| Formula | Space group | Theory | Result |
|---|---|---|---|
| monoclinic URaBr6 | Cc | r²SCAN+rVV10 | minimum U–Br interatomic distance 2.74 Å; minimum Ra–Br interatomic distance 3.29 Å |
| ZnPtRh2O6 | Cmmm | r²SCAN | density of states at the Fermi level 0.48 per eV per atom |
| monoclinic RhICl2 | C2/m | r²SCAN+rVV10 | Bader volume averaged over Rh sites 14.2 Å³; Bader volume averaged over I sites 36.1 Å³; Bader volume averaged over Cl sites 25.5 Å³ |
| triclinic Zn13Rh2 | P-1 | r²SCAN | average net Bader charge per Rh atom -0.73 e; average net Bader charge per Zn atom 0.11 e |
| orthorhombic Ga3RhSr4 | Pmm2 | r²SCAN | Sr 4d PDOS at E_F (states/eV/Sr atom) 0.43; Rh 4d PDOS at E_F (states/eV/Rh atom) 0.42; Ga 4s PDOS at E_F (states/eV/Ga atom) 0.022; Ga 4p PDOS at E_F (states/eV/Ga atom) 0.76 |
| rhombohedral AgMg3Sr2 | R-3m | r²SCAN | average net Bader charge per Sr atom 1.19 e; average net Bader charge per Mg atom -0.13 e; average net Bader charge per Ag atom -1.99 e |
| rhombohedral Pu3CeTl4Se8 | R-3m | r²SCAN+rVV10 | ab-plane effective electron mass 6.6 m₀ |
| hexagonal Ga2Ni3Zr | P63/mmc | r²SCAN | density of states at the Fermi level 0.52 per eV per atom |
| orthorhombic La4GeSbN | Cmcm | r²SCAN+rVV10 | Bader volume averaged over La sites 24.6 Å³; Bader volume averaged over Ge sites 41.1 Å³; Bader volume averaged over Sb sites 43.9 Å³; Bader volume averaged over N sites 14.7 Å³ |
| La4RhGa12 | Im-3m | r²SCAN | Drude plasma frequency 3.72 eV; rms electron group velocity at E_F 5.82 ×10⁵ m/s; figure of merit ρ_0λ 22.1 ×10⁻¹⁶ Ω m² |
| tetragonal Cu2DySi2 | I4/mmm | r²SCAN | EFG V_zz (Cu) -1.36 ×10²¹ V/m²; electric field gradient asymmetry η at the copper nucleus 0.00; size of the Cu NMR quadrupolar coupling C_Q 7.22 MHz; highest NQR transition frequency for Cu 3.61 MHz; EFG V_zz (Si) 1.14 ×10²¹ V/m²; electric field gradient asymmetry η at the silicon nucleus 0.00 |
| rhombohedral SnCr2MgSe6 | R3 | r²SCAN | formation energy from the elements -0.77 eV per atom |